Calculated properties

Crystal & Case & Theory & Remark & Result \\
\hline
substrate-free HfO$_{2}$ film 6 cation layers thick, cut parallel to the (-111) plane of the monoclinic P21/c crystal & bare, doped with 1 N for O and 1 F for O per 44 Å² cell, dopants in the middle layers & one-shot HSE06 on r²SCAN+rVV10 orbitals and geometries & not checked against measurements; the k-mesh can miss a band edge & ionisation energy I measured to the upper of the slab's two vacuum levels 7.60 eV; ionisation potential referenced to the lower of the two faces' vacuum levels 7.47 eV; electron affinity E$_{ea}$ of the termination with the higher vacuum energy 2.27 eV; electron affinity (E$_{vac}$ − E$_{C}$), lower-E$_{vac}$ surface 2.14 eV; calculated band gap E$_{g}$ (counting any surface states) 5.3 eV \\
free-standing (001) slab of polar orthorhombic (Pca21) Hf$_{0.5}$Zr$_{0.5}$O$_{2}$ with 8 cation layers & P ∥ c, alt. Hf/Zr planes, 1×2 cell, 1 O²⁻ per 53 Å² relocated from (−) face to (+) face & r²SCAN+rVV10 & not checked against measurements; the k-mesh can miss a band edge & ionisation energy of the positively polarised face 7.09 eV; ionization energy (IE) at the face with negative polarization charge 7.51 eV; E$_{vac}$ − E$_{CBM}$ at the positive polar face 3.56 eV; electron affinity of the negative polar surface 3.98 eV; calculated band gap E$_{g}$ (counting any surface states) 3.5 eV \\